Simulation summary

rVV10 gives ScGe2GaTe5 in P3m1 (remark: without LO-TO splitting) a highest optical phonon frequency at Γ of 216 1/cm.
EAM (force field) predicts that rhombohedral NiW in R-3m (remark: without LO-TO splitting) has a highest optical phonon frequency at Γ of 243 1/cm.
DFT (PBEsol) gives SnS in Pnma (+2% uniaxial strain along [001], other dimensions held) (remark: without LO-TO splitting) a highest optical phonon frequency at Γ of 275 1/cm.
DFT (PBE) predicts that cubic AgAu₂Ni in F-43m (remark: without LO-TO splitting) has a highest optical phonon frequency at Γ of 160 1/cm.
PET-OMat-S (machine-learned potential) gives δ-CuTi (+1.2% uniaxial strain along [100]) (remark: without LO-TO splitting) a highest optical phonon frequency at Γ of 212 1/cm.
PET-MAD-S 1.6 (machine-learned potential) gives CoNiSi4 in P4/mmm (-1% biaxial strain in the (001) plane) (remark: without LO-TO splitting) a highest optical phonon frequency at Γ of 395 1/cm.
PBE+D3(BJ) gives PtTe2 in P-3m1 (remark: without LO-TO splitting) a highest optical phonon frequency at Γ of 170 1/cm.
DFT (PBEsol) gives CInTi₂ MAX phase (at 6 GPa) (remark: without LO-TO splitting) a highest optical phonon frequency at Γ of 676 1/cm.
DFT (PBE) gives B2 AuCd in Pm-3m (remark: without LO-TO splitting) a highest optical phonon frequency at Γ of 109 1/cm.
PET-OMat-S (machine-learned potential) predicts that L10 NiCu in P4/mmm (-2.4% biaxial strain in the (001) plane) (remark: without LO-TO splitting) has a highest optical phonon frequency at Γ of 281 1/cm.
DFT (PBEsol) predicts that hexagonal SSeTi₂ in P-6m2 (remark: without LO-TO splitting) has a highest optical phonon frequency at Γ of 336 1/cm.
DFT (r2SCAN) gives monoclinic CNTh in C2/m (+2% biaxial strain in the (100) plane) (remark: without LO-TO splitting) a highest optical phonon frequency at Γ of 1894 1/cm.